Calculated properties

| Compound | Symmetry | Case | Theory | Remark | Result |
|---|---|---|---|---|---|
| Ag<sub>2</sub>BaGeS<sub>4</sub> | I-42m, no. 121 | (101) surface | r²SCAN | - | surface energy 0.5 J m-2 |
| TcNiCu<sub>2</sub>O<sub>4</sub> | P-1, no. 2 | - | r2SCAN+U | - | cell volume per atom 11 Å^3/atom |
| Bi2SF4 | C2/m | - | HSE | - | calculated band gap 2.9 eV |
| TlLiSe<sub>2</sub> | I-42d, no. 122 | - | r²SCAN | - | density ρ 5.60 g/cm3; E<sub>hull</sub> (compound itself excluded from the hull) -17 meV atom⁻¹; cohesive energy 2.92 eV per atom |
| Sn<sub>15</sub>CsTe<sub>15</sub>I | P1, no. 1 | - | r²SCAN | - | cell volume per atom 35 Å^3/atom |
| Mg<sub>8</sub>EuSr<sub>7</sub>O<sub>16</sub> | Pm, no. 6 | - | r²SCAN | - | heat of formation -2.9 eV per atom |
| NbFeSn | Pnma | - | r²SCAN | - | density ρ 8.67 g/cm3; E<sub>hull</sub> (compound itself excluded from the hull) 114 meV atom⁻¹; cohesive energy 4.78 eV per atom; DOS at the Fermi level 0.46 per eV per atom |
| Re<sub>4</sub>TiSi<sub>5</sub> | Cmmm, no. 65 | - | r²SCAN | - | incompressibility 262 GPa |
| AuPt<sub>6</sub>Ni<sub>3</sub>B | Cmcm, no. 63 | - | r²SCAN | - | magnetic moment per atom 0.0 μB/atom |
| Ti6RhGa | Pmna | - | r²SCAN | - | incompressibility 133 GPa |
| AlGaLiSbO<sub>6</sub> | Pna2<sub>1</sub>, no. 33 | - | r2SCAN+rVV10 | - | G-modulus 63 GPa; elastic modulus (E) 166 GPa |
| Co<sub>3</sub>La<sub>4</sub>Si<sub>3</sub> | Amm2, no. 38 | - | r²SCAN | - | cell volume per atom 22 Å^3/atom |
| Ni<sub>2</sub>V<sub>2</sub>O<sub>7</sub> (nickel pyrovanadate) | P2<sub>1</sub>/c, no. 14 | - | r2SCAN+rVV10 | - | density ρ 4.53 g/cm3; E<sub>hull</sub> (compound itself excluded from the hull) 1 meV atom⁻¹; cohesive energy 5.72 eV per atom |
| Mn<sub>4</sub>Cu<sub>3</sub>GdO<sub>12</sub> | Im-3, no. 204 | - | r²SCAN | - | cell volume per atom 10 Å^3/atom |
| In<sub>2</sub>PtSc<sub>3</sub> | P-3m1, no. 164 | - | r²SCAN | - | density ρ 7.50 g/cm3; E<sub>hull</sub> (compound itself excluded from the hull) 126 meV atom⁻¹; cohesive energy 4.48 eV per atom; DOS at the Fermi level 0.55 per eV per atom |
| MgIrZn | Imma | neutral Mg vacancy, Mg-rich | r²SCAN | - | formation energy E<sub>f</sub> 2.4 eV |
| RhIrSb | Pnma | (210) surface | r²SCAN | - | surface energy 1.3 J m-2 |
| Rh<sub>5</sub>Os<sub>2</sub>Ta<sub>4</sub>Hf<sub>2</sub>Sb<sub>5</sub>Te<sub>2</sub> | C2, no. 5 | - | r²SCAN | - | density ρ 11.33 g/cm3; E<sub>hull</sub> (compound itself excluded from the hull) 77 meV atom⁻¹; cohesive energy 5.84 eV per atom |
| Ru<sub>3</sub>Y<sub>2</sub>Ge<sub>5</sub> | P4/mnc, no. 128 | - | r²SCAN | - | heat of formation -0.7 eV per atom |
| Ta<sub>15</sub>C<sub>13</sub> | C2/m, no. 12 | - | r²SCAN | - | heat of formation -0.7 eV per atom |
| Nb<sub>2</sub>TiN<sub>4</sub> | P6<sub>3</sub>/mmc, no. 194 | - | r²SCAN | - | density ρ 6.76 g/cm3; cohesive energy 6.47 eV per atom; DOS at the Fermi level 0.149 per eV per atom |
| AlGaMo | Cmcm, no. 63 | - | HSE | - | density ρ 7.10 g/cm3; E<sub>hull</sub> (compound itself excluded from the hull) 19 meV atom⁻¹ |
| CoRb<sub>2</sub>Si<sub>3</sub>O<sub>9</sub> | P-1, no. 2 | - | r2SCAN+U | the magnetic order is undecided | magnetic moment per atom 0.1 μB/atom |
| Zn<sub>32</sub>SiTe<sub>31</sub> | P-4m2, no. 115 | - | r²SCAN | the magnetic order is undecided | largest site-resolved magnetic moment 0.25 μ_B; magnetisation μ<sub>0M</sub> 0.00 T; magnitude of the spin polarization at the Fermi level 0.00 %; lowest energy among non-FM spin configurations, referenced to FM -2 meV per magnetic atom |
| ZnPb<sub>2</sub>Ba<sub>2</sub>O<sub>7</sub> | P-42<sub>1</sub>m, no. 113 | - | HSE | - | calculated band gap 2.5 eV |
| GeAs<sub>2</sub>O<sub>7</sub> | P2<sub>1</sub>/c, no. 14 | - | r2SCAN+rVV10 | - | heat of formation -1.4 eV per atom |
| TiAlLaSrO<sub>6</sub> | P4mm, no. 99 | (101) surface | r²SCAN | - | surface energy 1.5 J m-2 |
| NbLiSeS | P6<sub>3</sub>mc, no. 186 | (10-10) surface | r2SCAN+rVV10 | - | work function φ 3.5 eV |
| Re<sub>2</sub>ZnN<sub>4</sub> | P6<sub>3</sub>/mmc, no. 194 | - | r²SCAN | - | E<sub>hull</sub> (compound itself excluded from the hull) 25 meV atom⁻¹ |
| RhLa<sub>2</sub>O<sub>4</sub> | Cmce, no. 64 | - | r²SCAN | - | density ρ 7.22 g/cm3; cohesive energy 6.22 eV per atom |
| WY<sub>2</sub>PbO<sub>7</sub> | Cmcm, no. 63 | - | r²SCAN | - | magnetic moment per atom 0.0 μB/atom |
| Pd<sub>3</sub>CeS<sub>4</sub> | Pm-3n, no. 223 | - | r²SCAN | - | cell volume per atom 19 Å^3/atom |